We ran r2SCAN molecular dynamics on the recoil ejection of Al from the surface of initially adsorbate-free Al(110) slab with Cl added at an areal density of 4.4 nm⁻² (θ = 0° kick along the outward normal to Al, 10.26 eV, anchored by 7 Al-Al and 2 Al-Cl bonds, 2.12 Å below the highest atom, 0.90 nm² cell, 0 K, single trajectory) and found that its restoring force on the aluminum atom at t = 6.36 fs is 3.56 eV/Å, its restoring force on the aluminum atom at t = 13.4 fs is 7.81 eV/Å, its restoring force on the aluminum atom at t = 21.08 fs is 5.63 eV/Å, its restoring force on the aluminum atom at t = 34.41 fs is 1.22 eV/Å, its restoring force on the aluminum atom at t = 50.57 fs is 0.25 eV/Å and its restoring force on the aluminum atom at t = 68.32 fs is 0.06 eV/Å.